DFT results

Q: What does PET-OMat-S (machine-learned potential) give for Ti3S4Te2 (P-3m1) (remark: doubtful: it includes the strain energy of another functional's geometry)?
A: The formation energy per atom is -1.10 eV per atom.

Q: What does RPA@r²SCAN give for AlLi2H5 (P4/mmm)?
A: The formation energy per atom is -0.14 eV per atom.

Q: What does DFT-r2SCAN give for Ti2Zr2Si3GeTe4 (C2) (remark: doubtful: it includes the strain energy of another functional's geometry)?
A: The formation energy per atom is -0.75 eV per atom.

Q: What does SevenNet-0 (machine-learned potential) give for TaO2 (tantalum(IV) oxide) (I41/amd)?
A: The formation energy per atom is -2.62 eV per atom.